Computed values

formula, case, theory, remark, separation between the Ge under attack and the departing S [Å], distance from the molecule-derived O to the attacked Ge site [Å], r(O_mol···H_transferred) [Å], interatomic distance between the departing S and the migrating H [Å]
amorphous GeS2 network, "reaction Ge-S + H2O → Ge-OH + H-S of one molecule with one Ge-S bond, at one 2.15 Å bond picked for a low transition state, with the attacked Ge bonded to 3 S, and the leaving S to 2 Ge at an angle of 105° to the bond, with the molecule beside it, before it reacts", r2SCAN+rVV10, a learned potential made the glass, 2.19, 1.94, 0.99, 3.43